Simulation summary

| compound | symmetry | system | method | remark | result |
|---|---|---|---|---|---|
| LaYSe3 | Fdd2 | - | HSE06 hybrid DFT | - | volume 32.1 Å³ per atom |
| AlRbC₂O₆ | R-3 | - | mBJ | - | effective mass of electrons 1.70 m0 |
| FrBe2BO3F2 | R32 | -2% biaxial strain in the (0001) plane | DFT (PBEsol) | - | volume 13.7 Å³ per atom |
| Al4TeSe3At4 | P1 | - | HISS | doubtful: it includes the strain energy of another functional's geometry | energy relative to the composition-weighted average of AlSeAt and AlTeAt in their C2/m forms 4.007 meV/atom |
| Li2LaRhO4 | P2/m | - | SevenNet-l3i5 (machine-learned potential) | - | volume 12.1 Å³ per atom |
| AlScY₂O₆ | R-3 | - | DFT (PBEsol) | - | c13 59.70 GPa; c33 244.0 GPa; c44 60.36 GPa; ν (Hill average) 0.281; isotropic aggregate VP 7.132 km/s; vt (polycrystal) 3.935 km/s |
| V2Al | Cmcm | at 3 GPa | PET-OMat-S (machine-learned potential) | without LO-TO splitting | ω_max(Γ) 390 1/cm |
| MgCaRb₂Sb₂ | P-4m2 | - | PET-OMAD-S (machine-learned potential) | - | bulk modulus 20 GPa |